DFT results

Crystal, Case, Theory, Mean Bader net atomic charge on aluminum [e], Mean Bader net atomic charge on magnesium [e], Mean Bader net atomic charge on hafnium [e], Mean Bader net atomic charge on nitrogen [e]
layered hexagonal (held flat) AlN with Mg on 16.7% of the cation sites and Hf on 16.7% of the cation sites, "clamped to the wurtzite phase's (0001) plane at -2% biaxial strain, one quasi-random Al32Mg8Hf8N48 cell", r2SCAN+rVV10, 2.52, 1.69, 2.31, -2.34